DFT results

1. orthorhombic MoCu [Pmma]: r²SCAN+rVV10 (remark: doubtful: it includes the strain energy of another functional's geometry) formation energy 0.3 eV per atom
2. monoclinic Sr2CaSSe2 [C2/c]: DFT (r2SCAN) formation energy -2.4 eV per atom
3. tetragonal V8MoWAl2 [I4/mmm]: DFT (r2SCAN) formation energy -0.1 eV per atom
4. Zr6ScGa2P3 [C2/m]: hybrid DFT (HSE06) formation energy -0.9 eV per atom
5. rhombohedral AlSc3O6 [R3]: DFT (r2SCAN) formation energy -3.7 eV per atom
6. In3PTe2 [I4/mmm]: MACE-MPA-0 (machine-learned potential) (remark: doubtful: it relaxed to a cell whose proportions differ from the given one's by over 8%) formation energy -0.2 eV per atom
7. LiNaSO4 [I-4]: r²SCAN+D3(BJ) formation energy -2.0 eV per atom
8. tetragonal Nb2PtNi [I4/mmm]: DFT (PBEsol) formation energy -0.4 eV per atom
9. monoclinic Sr2SnO2S2 [C2/m]: SevenNet-l3i5 (machine-learned potential) formation energy -1.9 eV per atom
10. orthorhombic perovskite yttrium scandate: WC (remark: doubtful: it includes the strain energy of another functional's geometry) formation energy -3.6 eV per atom
11. tetragonal MnGaSi [I4/mmm]: PET-OMat-S (machine-learned potential) formation energy -0.3 eV per atom
12. hexagonal VCoSi [P6_3mc]: vdW-DF-cx (remark: doubtful: it includes the strain energy of another functional's geometry) formation energy -0.6 eV per atom
13. SnPb2SiO8 [Immm]: DFT (r2SCAN) formation energy -1.6 eV per atom
14. triclinic CdIn2TeSSe2 [P1]: r²SCAN+D3(BJ) formation energy -0.7 eV per atom
15. tetragonal CuHg2AlS4 [I-42m]: DFT (PBEsol) formation energy -0.5 eV per atom
16. hexagonal MgNb2B6 [P6/mmm]: hybrid DFT (HSE06) formation energy -0.7 eV per atom